With LDA on r²SCAN+rVV10 geometries, we obtain for a free-standing (001) film of 6 cation layers cut from monoclinic (P21/c) ZrO2 (2×1 cell, bare, doped with 2 N for O and 1 O vacancy per 54 Å² cell, dopants in the outermost cation layer) (remark: not checked against measurements) an energy to dissolve nitrogen, consuming NH₃ and producing H₂O of 2.444 eV per N and an E_vac offset change vs. undoped film (dopant-side face − far face) of -0.66 eV.
Calculations on a freestanding (001)-oriented monoclinic Hf₀.₅Zr₀.₅O₂ (P21/c) thin film with a thickness of 6 cation layers (Hf and Zr in alternate planes, 2×1 cell, bare, doped with 2 N for O and 1 O vacancy per 53 Å² cell, dopants in the outermost cation layer at the face with the lower vacuum level before doping) with r²SCAN on r²SCAN+rVV10 geometries (remark: not checked against measurements) yield an energy to dissolve nitrogen, consuming NH₃ and producing H₂O of 2.590 eV per N and a dopant-induced change in the vacuum energy difference across the slab (surface with higher E_vac before doping minus the opposite surface) of 0.59 eV.